DFT results

Within r²SCAN+rVV10, orthorhombic Cs2CuMnSe4 (space group Fddd, orthorhombic) is found to have a magnetic moment of 0.25 μB per atom.
Ti2VO2(PO4)2 (space group P21/c) was studied in r²SCAN+U, where its calculated least direct gap equals 0.97 eV.
monoclinic NaTiBr4 (space group P2/m, monoclinic) was studied in r²SCAN+U+rVV10 shifted to the HSE06 gap, where its refractive index at 589 nm (at 36° from a) equals 1.91, its refractive index at 589 nm (along b) equals 2.01 and its refractive index at 589 nm (at 37° from c) equals 2.10.
Within r²SCAN+U+rVV10 shifted to the HSE06 gap, monoclinic RbMoBr3Cl3 (space group Cm, monoclinic) is found to have a calculated onset above band gap of 0.00 eV, an onset of direct absorption at 10 per μm of 1.44 eV, a direct absorption at 589 nm of 15 per μm and an efficiency of an ideal solar cell 0.5 μm thick by direct absorption of 33.0 %.
Within DFT-r2SCAN, cubic YbCu4In (space group F-43m, cubic) is found to have an absorption of a small sphere in water (400 to 700 nm) of 14 μm²/μm³ and an absorption of a small sphere in water (700 to 1350 nm) of 5.4 μm²/μm³.
Cu3V4O12 (space group Im-3) was studied in r²SCAN+U, where its absorption of a small sphere in water (400 to 700 nm) equals 13 μm²/μm³ and its absorption of a small sphere in water (700 to 1350 nm) equals 6.4 μm²/μm³.
monoclinic Cs3TbBi2Te6 (space group C2/m, monoclinic) was studied in r²SCAN+rVV10, where its electron effective mass equals 0.46 electron masses.
Within DFT-r2SCAN, rhombohedral Nb3Sb(PO4)6 (space group R3, rhombohedral) is found to have a distance to the next valence band of 1.49 eV.
Within r²SCAN+U, monoclinic K2SrPuBr6 (space group P2_1/c, monoclinic) is found to have a formation energy of -2.08 eV per atom.
La4Rh2Pd5 (space group P2/m) was studied in DFT-r2SCAN, where its interband ε2 (0.5 eV) equals 49, its interband ε2 (0.75 eV) equals 31, its interband ε2 (1 eV) equals 20, its interband ε2 (1.25 eV) equals 19, its interband ε2 (1.5 eV) equals 20 and its interband ε2 (2 eV) equals 19.
Within DFT-r2SCAN, orthorhombic SrNiSi (space group Pnma, orthorhombic) is found to have an interband ε2 (0.5 eV) of 43, an interband ε2 (0.75 eV) of 54, an interband ε2 (1 eV) of 30, an interband ε2 (1.25 eV) of 20, an interband ε2 (1.5 eV) of 13 and an interband ε2 (2 eV) of 11.
monoclinic (NH4)2SO3·H2O (space group P2_1/c, monoclinic) was studied in r²SCAN+rVV10, where its hole mass (at 2° from a) equals 13 m_e, its hole mass (at 2° from the normal to the ab plane) equals 21 m_e and its hole mass (along b) equals 23 m_e.